DFT results

| Crystal | Case | Functional | Remark | Result |
|---|---|---|---|---|
| a-SiOₓ (x = 1.5, Si44O66 model) | one HF molecule, at one cell's bottleneck, in a ring of 8 Si and 7 O atoms, centred 1.81 Å from the nearest atom of the undisturbed glass, closest contact H to O 1.68 Å, at the transition state | r²SCAN+rVV10 | the glass is a bond-switching model | overall charge on the molecule by Bader partitioning -0.04 e; molecular bond distance d_mol 0.955 Å; largest single-atom displacement of the glass network 0.74 Å; distortion energy of the glass matrix 0.62 eV |
| Na2Si2O5 (amorphous) | one H2O molecule, at one cell's bottleneck, in a ring of 1 Na, 5 Si and 6 O atoms, centred 2.21 Å from the nearest atom of the undisturbed glass, closest contact H to O 1.58 Å, at the transition state | r²SCAN+rVV10 | a learned potential made the glass; for the intact gas, which may also react with the glass; a lower path may be missing | overall charge on the molecule by Bader partitioning -0.06 e; longest intramolecular bond length 0.978 Å; largest single-atom displacement of the glass network 0.35 Å; distortion energy of the glass matrix 0.59 eV |
| TiSi2O6 (amorphous) | one NO molecule, at one cell's lowest site, centred 2.79 Å from the nearest atom of the undisturbed glass, closest contact N to Ti 2.64 Å, at rest | r²SCAN+rVV10 | a learned potential made the glass; the search can miss sites where the gas takes an electron or reacts | overall charge on the molecule by Bader partitioning 0.01 e; spin population on the molecule normalised to that of the free molecule 0.94; molecular bond distance d_mol 1.160 Å; largest single-atom displacement of the glass network 0.13 Å; distortion energy of the glass matrix 0.05 eV |
| CaMgSi2O6 (amorphous) | one H2O molecule, at one cell's lowest site, centred 2.16 Å from the nearest atom of the undisturbed glass, closest contact H to O 1.51 Å, at rest | r²SCAN+rVV10 | a learned potential made the glass; bonds of the glass change; for the intact gas, which may also react with the glass | overall charge on the molecule by Bader partitioning -0.06 e; longest intramolecular bond length 1.026 Å; largest single-atom displacement of the glass network 0.40 Å; distortion energy of the glass matrix 0.47 eV |
| amorphous hydrogenated silicon-rich nitride (SiN:H) with 13 atomic percent hydrogen (simulation cell Si52N56H16) | one NH3 molecule, at one cell's lowest site, centred 2.3 Å from the nearest atom of the undisturbed glass, closest contact H to H 1.85 Å, at rest | r²SCAN+rVV10 | the glass is a bond-switching model; for the intact gas, which may also react with the glass | overall charge on the molecule by Bader partitioning -0.04 e; longest intramolecular bond length 1.028 Å; largest single-atom displacement of the glass network 0.26 Å; distortion energy of the glass matrix 0.84 eV |
| ZnSnO3 (amorphous) | one H2 molecule, at one cell's bottleneck, centred 1.38 Å from the nearest atom of the undisturbed glass, closest contact H to Zn 1.87 Å, at the transition state | r²SCAN+rVV10 | a learned potential made the glass; bonds of the glass change; for the intact gas, which may also react with the glass; the gas reacts beyond the saddle; the energy may include a settling of the glass | overall charge on the molecule by Bader partitioning 0.04 e; molecular bond distance d_mol 0.762 Å; largest single-atom displacement of the glass network 1.05 Å; distortion energy of the glass matrix 1.02 eV |
| amorphous As2Se3 | one N2 molecule, at one cell's bottleneck, centred 2.44 Å from the nearest atom of the undisturbed glass, closest contact N to Se 2.86 Å, at the transition state | r²SCAN+rVV10 | a learned potential made the glass; the top is approximate, as no saddle converged | overall charge on the molecule by Bader partitioning -0.09 e; molecular bond distance d_mol 1.116 Å; largest single-atom displacement of the glass network 0.99 Å; distortion energy of the glass matrix 0.46 eV |
| GeS2 (amorphous) | one triplet O2 molecule, at one cell's bottleneck, centred 2.42 Å from the nearest atom of the undisturbed glass, closest contact O to S 2.94 Å, at the transition state | r²SCAN+rVV10 | a learned potential made the glass; the search can miss sites where the gas takes an electron or reacts; the top is approximate, as no saddle converged | overall charge on the molecule by Bader partitioning -0.07 e; spin population on the molecule normalised to that of the free molecule 0.97; molecular bond distance d_mol 1.225 Å; largest single-atom displacement of the glass network 0.57 Å; distortion energy of the glass matrix 0.30 eV |
| GeSe (amorphous) | one N2 molecule, at one cell's bottleneck, in a ring of 10 Ge and 6 Se atoms, centred 2.32 Å from the nearest atom of the undisturbed glass, closest contact N to Se 2.79 Å, at the transition state | r²SCAN+rVV10 | a learned potential made the glass | overall charge on the molecule by Bader partitioning -0.17 e; molecular bond distance d_mol 1.121 Å; largest single-atom displacement of the glass network 0.64 Å; distortion energy of the glass matrix 0.41 eV |
| Hf2Si2O5N2 (amorphous) | one H2O molecule, at one cell's lowest site, centred 2.15 Å from the nearest atom of the undisturbed glass, closest contact H to O 1.29 Å, at rest | r²SCAN+rVV10 | a learned potential made the glass; for the intact gas, which may also react with the glass | overall charge on the molecule by Bader partitioning -0.03 e; longest intramolecular bond length 1.068 Å; largest single-atom displacement of the glass network 0.29 Å; distortion energy of the glass matrix 0.74 eV |